amorphous form of InGaZnO4, 19 non-hydroxyl O atoms (those within 4 Å of the defect) at an O vacancy holding two H (charge +2; as one H on metal and a hydroxyl; the missing O was bonded to 3 In and 1 Zn; nearest metals In at 1.8 Å, Zn at 2.0 Å, In at 2.4 Å, In at 2.6 Å and Ga at 3.5 Å); r²SCAN (remark: not checked against measurements; a learned potential made the glass; includes a lasting rearrangement of the glass; without the cell's charged background, about 0.2 eV higher per unit of positive charge); mean initial-state ΔEB(O 1s) relative to the same atoms with no defect 0.08 eV
gas-phase dissociative electron attachment e⁻ + triaz → (CH3)2CHNNN⁻ + iPr, parent molecule: the neutral radical of the 1,3-diisopropyltriazenido ligand; B2GP-PLYP-D3(BJ)//ωB97X-D3(BJ) (remark: not checked against measurements); Eth (thermochemical, 0 K) 0.42 eV
Σ17 (334)[1-10] symmetric tilt grain boundary in CsCl-type IrAl; r²SCAN + Landauer transport (remark: this method missed its lab check on pure metals' clean boundaries; may not be converged); AR 9.46 fΩ m²; average electron reflection coefficient 74.6 %; Landauer conductance per unit area 0.07881 ×10¹⁵ S/m²
a single Ru adatom on Ru(0001) with Mg in a quarter of its top layer; transition-state theory on RPBE with PBEsol's prefactor (remark: not checked against measurements; the added element's arrangement is assumed; the prefactor is assumed, and may be tenfold off); kex per path, adatom ↔ surface atom (T = 25 °C) 6.4e-27 s⁻¹; kex per path, adatom ↔ surface atom (T = 100 °C) 4.1e-19 s⁻¹; kex per path, adatom ↔ surface atom (T = 250 °C) 3.2e-10 s⁻¹; kex per path, adatom ↔ surface atom (T = 400 °C) 2.7e-05 s⁻¹
La on Hf's site in a stack of amorphous HfO2 between W(110) electrodes with 6.2 more O per nm², 2.7 Å from the electrode's outer plane at interface 1, at a site bonded to 7 O, 8.8×10¹³ per cm²; LAK (remark: one site in one model); defect-to-electrode electron transfer (Bader charge analysis) -0.11; lanthanum Bader charge 2.12 e
Al7BN8 in Cm, point defect Zr_Al, atomically ordered alloy, substitution at the 4b Wyckoff site, 4 neighbouring N atoms, average site–N distance 1.90 Å; HSE06 (remark: a further charge may be stable; this method missed its lab check); q_max (stable charge states) 1 e
dissociation of adsorbed SiHF2 into SiF2* and H* on Si-terminated t-MoSi2(112) (tetragonal); RPBE//rev-vdW-DF2 (remark: no saddle, as the path falls straight to the products); E_max(proposed path) − E(adsorbed reactant) 0.60 eV
slab model of the orthorhombic Pca21 Hf0.5Zr0.5O2 (111) surface (free-standing, 5 cation layers), polar c axis, layer-by-layer Hf/Zr ordering, 4 adsorbed H2O per face per 45 Å² surface unit cell; LDA on r²SCAN+rVV10 geometries (remark: not checked against measurements; some molecules are loosely bound and turn easily; sensitive to the arrangement of H); vacuum-level shift on going from the negatively to the positively polarised face -1.25 eV